AlH(CH₃)₂* → Al(CH₃)₂* + H* on Br-precovered, Al-terminated Al₃Ti(110) (8.6 Br/nm²), 1.4 nm² cell by rev-vdW-DF2 (remark: this method missed its lab check on clean surfaces' barriers; the layer has a lower arrangement that the search missed; the surface itself rearranges; counts from the reactant's rearranged layer; may include a further rebuilding of the surface; a lower path, on which other bonds change too, may exist; any barrier to entering the layer is left out) -> ETS − E(gas-phase reactant) -0.55 eV
alpha-Al₂O₃ (space group No. 167), Mn atom occupying an Al lattice site (Mn_Al), charge -1, spin 5/2, about C3 symmetry, nucleus: O with 3 Al at 1.80 to 1.92 Å and 1 Mn at 1.99 Å, 1.99 Å from the atom with the most spin, mean of 3 alike by HSE -> smallest-magnitude principal value of the ¹⁷O hyperfine tensor -5.19 MHz, intermediate-magnitude principal value of the ¹⁷O hyperfine tensor -5.42 MHz, principal component of A(¹⁷O) with the largest absolute value -8.98 MHz, A_iso^core(¹⁷O) 1.15 MHz
In on Si's site near the interface of amorphous SiO2 on amorphous InGaZnO4 (model 2), 0.3 Å into the amorphous SiO2 from interface 1, at a site bonded to 4 O, Fermi level at the VBM of amorphous InGaZnO4, against tetragonal In and Si by HISS (remark: one site in one model; a hybrid's energy for a metal is a doubtful reference; not checked against measurements) -> ΔHf (q = 0) 6.77 eV, ΔHf (q = -1) 7.99 eV
(0001)-oriented wurtzite Al₀.₆₇Sc₀.₃₃N between shorted (110)-oriented molybdenum electrodes, 8 cation planes thick, ordered alloy with zigzag chains of the rarer cation, at -1% biaxial strain, bcc Mo strained to fit the film, abrupt single-domain model, at the interface that the polarization points away from by r2SCAN+rVV10 (remark: not checked against measurements; the electrode is strained by up to 5.3%) -> areal density of contacts between nitrogen in the film and molybdenum in the electrode 19.7 per nm², shortest distance from a film nitrogen atom to an electrode molybdenum atom 2.08 Å, average N–Mo contact length (N in the film, Mo in the electrode) 2.34 Å, areal density of contacts between aluminum in the film and molybdenum in the electrode 16.0 per nm², shortest distance from a film aluminum atom to an electrode molybdenum atom 2.63 Å, average Al–Mo contact length (Al in the film, Mo in the electrode) 3.00 Å
water-induced Si–Cl bond scission in the Si(SiH₃)₃–Cl cluster model of post-halogen-etch Si in aqueous media, no further explicit waters, etchant at 1 mol/L, direct path with no adduct by PBE0-D3(BJ)/SMD//B3LYP-D4 (remark: this method missed its lab check) -> Gibbs energy of activation at 25 °C taken as the largest increase from the reactants or any preceding minimum 107.0 kJ mol⁻¹, base-10 logarithm of the per-bond Eyring rate (s⁻¹) in neat water at 25 °C -5.9
oxidation of the Si-H bond of SiH₂(GeH₃)-H (SiGe cluster model) by H₂O₂(aq) with F⁻(aq), 3 further explicit waters, etchant at 1 mol/L, its parts already together, multistep oxidation by PBE0-D3(BJ)/SMD//B3LYP-D4 (remark: this method missed its lab check) -> Gibbs energy of activation at 25 °C taken as the largest increase from the reactants or any preceding minimum 110.5 kJ mol⁻¹, log10 of the reaction rate per bond in 1/s from the Eyring equation at 25 °C with the preassociated etchant complex at 1 M -6.6
amorphous In-Ga oxide (In:Ga = 1:1), O atom (bonded to 1 In and 2 Ga; 3.66 Å from the defect) at an O vacancy (charge 0; the missing O was bonded to 1 In and 2 Ga; nearest metals In at 1.5 Å, Ga at 1.8 Å, Ga at 2.5 Å, Ga at 3.0 Å and Ga at 3.6 Å) by r²SCAN (remark: not checked against measurements; a learned potential made the glass; with the core hole its sign may differ) -> initial-state O 1s core-level binding energy shift relative to the O average in the defect-free film 0.38 eV, ΔEB(O 1s, initial state) with respect to the same site in the defect-free cell 0.08 eV
HF₂⁻ attack on a Si(OSiH₃)F₂-OSiH₃ cluster representing SiO₂ with Si–O bond rupture in aqueous medium, 1 further explicit water, etchant at 1 mol/L, associative path by DLPNO-CCSD(T)/CBS//B3LYP-D4 plus ωB97M-V/SMD solvation (remark: this method missed its lab check; the change with temperature is unreliable; with so few waters the barrier may be far off) -> log10 of the Eyring rate constant per bond (s⁻¹) at 80 °C and 1 M etchant 3.9
gaseous Ir(acac), name: (acetylacetonato)iridium by CCSD(T)//ωB97X-D3(BJ) (remark: not checked against measurements) -> vertical IE 7.04 eV, adiabatic IE 7.02 eV
hydrogen-passivated germanium (001) surface with 2×1 periodicity, reaction SnCl4(g) + H* → SnCl3* + HCl(g) (exchange with a surface group; the two bonds swap partners) at a surface Ge atom, 2.56 nm² cell by r2SCAN+rVV10 -> zero-point energy correction to the adsorption energy before reaction 0.01 eV, ZPE(separated products) − ZPE(separated reactants) -0.04 eV
B4 ZnO, Ru atom occupying a Zn lattice site (Ru_Zn), in the growth that favours it most, with chemical potentials relative to the elements of 0 eV for Ru and -1.49 eV for Zn by r2SCAN with HSE06 band edges (remark: an unsure finite-size correction; not checked against measurements) -> formation energy at the VBM for charge state +3 -1.59 eV
pristine AlN(101̄0), surface Al atom (bonded to 3 N, and to Cl of the adsorbate; 0.1 Å above the adsorbate-free surface's top heavy atom; one of 5 alike) beside reacted TaCl5 (split into Cl4Ta (on Al and N) and Cl (on Al)), coverage 1.08 per nm² by PBEsol ΔSCF on r2SCAN+rVV10 geometries (remark: its lab check passed, but had no case like this; its calibration, in a metal, may not carry over; other products may be lower) -> binding energy Eb of the aluminum 2p3/2 level with respect to the vacuum level of the surface without adsorbates (calibrated to one measured line) 78.50 eV
Mo (space group No. 229), randomly distributed substitutional Ge on Mo sites, 3.0 per 100 lattice sites by GGA-PBEsol -> shortest Ge–Ge distance 2.86 Å, shortest Ge–Mo distance 2.67 Å, shortest Mo–Mo distance 2.65 Å
initially bare tetragonal SrTiO3(001), SrO-ended, after replacing 14.9 O per nm² by S, reaction O(surface) + H2S(g) → S(surface) + H2O(g), 1.21 nm² cell by RPBE//r2SCAN+rVV10 (remark: not checked against measurements; a rebuilt layer, which a real surface needn't reach; the slab may be too thin) -> mean reaction energy between zero coverage and this coverage 0.23 eV, mean reaction energy between 9.9 nm⁻² and this coverage 0.42 eV
Au (space group No. 225), decohesion between adjacent (110) planes, cut between atomic planes 1.46 Å apart by r²SCAN -> broken-bond density 49.9 per nm², longitudinal modulus along the plane normal 180 GPa
a-Ga-Zn-O (cation ratio Ga:Zn = 1:5), Zn atom (bonded to 4 O; 4.00 Å from the defect) at interstitial H (charge -1; as a hydroxyl; nearest metals Zn at 2.2 Å, Zn at 2.3 Å, Zn at 2.3 Å, Zn at 2.4 Å and Zn at 2.5 Å) by r²SCAN (remark: not checked against measurements; a learned potential made the glass; it may ionize in a larger cell; metals trap two of the electrons, and in HSE06 such forms are almost never as stable as charge +1; without the cell's charged background, about 0.2 eV higher per unit of positive charge; with the core hole its sign may differ) -> initial-state Zn 1s core-level binding energy shift relative to the Zn average in the defect-free film 0.03 eV, ΔEB(Zn 1s, initial state) with respect to the same site in the defect-free cell -0.10 eV